Computed values

gas-phase reaction Zr(NEt2)4 → ZrH(NEt2)3 + EtN=CHMe by PBE0-D3(BJ) → imaginary frequency of the transition state (absolute value) 101 cm⁻¹, C-H distance of the breaking bond at the TS 2.002 Å, Zr-N distance of the breaking bond at the TS 2.481 Å, Zr-H distance of the forming bond at the TS 1.952 Å
gaseous Rh(PF3), name: (trifluorophosphine)rhodium by ωB97X-D3(BJ) → Rh partial atomic charge (Hirshfeld) 0.10 e, Hirshfeld partial charge on PF₃ -0.10 e, Hirshfeld atomic spin population of rhodium 1.02, Hirshfeld spin population on the trifluorophosphine ligand -0.02
hydroxylated monoclinic HfO2(-111), with 2.3 terminal OH and 2.3 bridging OH per nm², band of the antisymmetric Hf-O stretch of OH bonded to two Hf (mixed with the skeletal bend at Hf bonded to seven O; one mode per cell) at the reacting site after the step O-H* + HfI4 → O-HfI3* + HI, 1.3 nm² cell by r2SCAN+rVV10 (remark: not checked against measurements; the product may have lower forms; less sure, as it couples to atoms that were held) → I_IR per cell (E ⊥ surface) 0.1 km/mol
one Nb atom on defect-free freestanding single-layer 1H-TaS2, where it lands by rev-vdW-DF2 (remark: the same calculation in r2SCAN+rVV10 missed its lab check) → perpendicular distance from the mid-plane of the sheet 2.24 Å
amorphous porous organosilicate (SiCOH) with a 2:3 molar ratio of methyl groups to silicon (Si27C18O45H54 structural model), one CH4 molecule, at one cell's lowest site, centred 2.82 Å from the nearest atom of the undisturbed glass, closest contact H to H 2.53 Å by rev-vdW-DF2 on r2SCAN+rVV10 geometries (remark: not checked against measurements; the glass is a bond-switching model) → E_sol (vs. free gas, < 0 if bound) -0.25 eV
Si_3≡C• defect near the interface of SiO2 on the polar faces of 4H-SiC, 0.8 Å into the 4H-SiC from interface 2, the C face, (000-1), of 4H-SiC against SiO2, total charge 0, reaction: C• + H2O → C-OH + H by HSE06 + transition-state theory with a kT/h prefactor (remark: one path at one site in one model; not checked against measurements) → base-10 logarithm of the zero-point-corrected forward rate in s⁻¹ at 125 °C -14.7, base-10 logarithm of the zero-point-corrected forward rate in s⁻¹ at 400 °C -3.2, decadic logarithm of the ZPVE-corrected rate constant of the reverse reaction in s⁻¹ at 125 °C 1.6, decadic logarithm of the ZPVE-corrected rate constant of the reverse reaction in s⁻¹ at 400 °C 6.4
single Rh adatom on Rh(111) with 25% of the surface-layer atoms replaced by Mn by DFT (PBEsol) (remark: not checked against measurements; the added element's arrangement is assumed) → activation energy for adatom hopping along the easiest direction 0.236 eV
IGZO (R3m), Hf incorporated on the Zn sublattice (HfZn), ordered model, charge +2, no free-carrier scattering, 1e20 defects/cm³, averaged over directions by HSE06 (partly with r2SCAN force constants) + T-matrix and Boltzmann transport (remark: the same calculation in r2SCAN missed its lab check on dopants that give free carriers; the defect's scattering is probably a little low; the real, disordered material conducts heat much less well) → phonon thermal conductivity at 300 K with mean free paths limited to 20 nm by boundary scattering 4.98 W m⁻¹ K⁻¹, phonon thermal conductivity at 300 K with mean free paths limited to 100 nm by boundary scattering 8.24 W m⁻¹ K⁻¹, phonon thermal conductivity at 300 K with mean free paths limited to 1000 nm by boundary scattering 13.6 W m⁻¹ K⁻¹
a-In-Ga-O (cation ratio In:Ga = 1:2), O atom (bonded to 1 In and 2 Ga at 1.84 to 2.23 Å), defect-free, quenched sample 2 by r2SCAN with semicore states (remark: such values missed their lab check; a learned potential made the glass) → oxygen-17 quadrupolar coupling C_Q 4.36 MHz
gas-phase C2F5⁺ formation via e⁻ + C6F12O → (CF3)2CFCO + C2F5⁺ + 2e⁻, parent molecule: perfluoro(2-methyl-3-pentanone) by ωB97M-V//ωB97X-D3(BJ) → reaction threshold energy from thermochemistry at 0 K 12.48 eV
the gas-phase dissociative ionization e⁻ + Ru(NMe2)2 → Ru(NMe2)⁺ + NMe2 + 2 e⁻ by PBE0-D3(BJ)//ωB97X-D3(BJ) (remark: not checked against measurements; a ground state's spin is unsure) → reaction threshold energy from thermochemistry at 0 K 9.48 eV
reaction CHCHCHCHCH* + O* → CHCHCHCHC* + OH* on the Ru(0001) surface by RPBE//rev-vdW-DF2 (remark: not checked against measurements) → surface reaction energy ΔE, each adsorbate in its own cell 0.20 eV
gaseous TeOBr2, name: dibromooxotellurium by ωB97M-V//ωB97X-D3(BJ) → cation relaxation energy (E_relaxed − E_neutral geometry) -0.29 eV, energy change of the anion on relaxation from the neutral geometry -1.72 eV
monoclinic ZrO2 (P21/c), interstitial F next to interstitial H, charge 0 by r2SCAN meta-GGA → Bader charge on a single O atom at 3.0 Å from the defect centre -1.29 e, mean QTAIM charge q(O) of 2 atoms 3.1 Å from the centre of the defect -1.29 e, Bader charge on a single O atom at 3.5 Å from the defect centre -1.35 e, Bader charge on a single O atom at 3.6 Å from the defect centre -1.37 e, Bader charge on a single Zr atom at 3.7 Å from the defect centre 2.68 e, Bader charge on a single Zr atom at 4.0 Å from the defect centre 2.65 e
amorphous SiO2 with a methylated surface, used as a model of SiOCH, having 2.8 Si-CH3 and 1.4 OH per square nanometer, reaction O-H* + MoCp2H2 → O-MoH(C5H5)2* + H2 (MoCp2H2 = bis(cyclopentadienyl)dihydridomolybdenum), 1.45 nm² cell by ωB97M-V//r2SCAN+rVV10 (remark: not checked against measurements; one patch of a glass that a learned potential made; the slab may have a lower form) → reaction energy with the products still adsorbed, referenced to the separated reactants -0.64 eV, reaction energy between isolated reactants and isolated products -0.53 eV, reaction energy for desorption of the gaseous product 0.11 eV
the gas-phase reaction AlH3(NEtMe2) → AlH(NEtMe2) + H2 by transition-state theory on ωB97M-V//PBE0-D3(BJ) (remark: not checked against measurements) → log10 k∞ (s⁻¹) at 200 °C -17.2, log10 k∞ (s⁻¹) at 300 °C -11.9, log10 k∞ (s⁻¹) at 400 °C -8.1